Calculated properties

Ge3 Hf2 Mn3 Sc1 (Amm2, #38)
functional: optB88-vdW
calculated electronic band gap: 0.0 eV

Ni5Li (P4/mmm)
functional: HSE
calculated electronic band gap: 0.0 eV

Al2 F9 Sc1 (P$\bar{3}$m1, #164)
functional: GW (G₀W₀@HSE06)
calculated electronic band gap: 12.6 eV

Ag3 Bi1 Cd2 O6 (C2/m, #12), -2% isotropic strain within the (010) plane
functional: DFT-LDA
calculated electronic band gap: 0.0 eV

GeClI (Pnma), on the lattice of SnClI
functional: SCAN0
calculated electronic band gap: 3.8 eV

Cu4 Fe1 S4 (I$\bar{4}$2m, #121), +3% axial strain along [001] at fixed cross-section
functional: DFT-LDA
calculated electronic band gap: 0.0 eV

Cd1 Pb1 Se2 (P4/mmm, #123)
functional: r2SCAN+SOC
calculated electronic band gap: 0.0 eV

Ge1 N2 Zn1 (I$\bar{4}$2d, #122)
functional: r2SCAN+D3(BJ)
calculated electronic band gap: 2.1 eV
lab value: Ge1 N2 Zn1 (Pna21): band gap 3.3 eV (approximate value)

Sr3BN3 (P4/mmm)
functional: HSE
calculated electronic band gap: 1.4 eV

VWRhAu (Pmmm)
functional: HSE12
calculated electronic band gap: 0.0 eV

GdYIr3Ga (R3m), at 12 GPa
functional: PBEsol+U
calculated electronic band gap: 0.0 eV

Ca1 Ga1 Rh2 Si1 (I4mm, #107), under an applied pressure of 10 GPa
functional: HISS+SOC
calculated electronic band gap: 0.0 eV

CdPtSn2O6 (Cmmm), at 3 GPa
functional: HISS
remark: doubtful
calculated electronic band gap: 1.2 eV

O7 Sr2 Ta2 (Cmcm, #63), strained +1.12% in shear between [100] and [001]
functional: HSE
calculated electronic band gap: 4.4 eV
lab value: unstrained O7 Sr2 Ta2 (Cmcm): band gap 4.6 eV (powder)

Au1 Cu1 I4 Rb1 Tl1 (C2, #5), uniaxial [100] strain of -0.5%
functional: WC
remark: doubtful: the k-points may have missed a band edge, or a crossing of bands
calculated electronic band gap: 2.5 eV

InAl4AsSb4 (R3m), on the lattice of InGa4AsSb4
functional: AM05
calculated electronic band gap: 0.0 eV

Ag1 Au2 Ca6 Mg3 (Cmmm, #65)
functional: MS0
calculated electronic band gap: 0.0 eV

Au1 Ba1 In1 (P$\bar{6}$m2, #187), lattice parameters set to BaPdIn values
functional: DFT-LDA
calculated electronic band gap: 0.0 eV

YHfTaO6 (P42nm)
functional: HSE
calculated electronic band gap: 5.1 eV

Sc4PAsBi2 (P2/m)
functional: rev-vdW-DF2
calculated electronic band gap: 0.0 eV

ordered NbAs$_{0.25}$P$_{0.75}$ (Pmm2, #25), under biaxial strain of -4.5% in the (001) plane, other dimensions fixed
functional: HSE
calculated electronic band gap: 0.0 eV

In1 Mg1 N1 O1 (Pmc2$_1$, #26)
functional: HSE
calculated electronic band gap: 1.8 eV

Ba1 Pt3 (R$\bar{3}$m, #166), uniaxial [11$\bar{2}$0] strain of -3%
functional: HSE
calculated electronic band gap: 0.0 eV

low cristobalite (SiO$_2$), -0.5% isotropic strain within the (001) plane
functional: evGW0@PBEsol
calculated electronic band gap: 9.0 eV
lab value: unstrained SiO2 (amorphous): band gap 8.8 eV (photoconductivity threshold taken as the gap)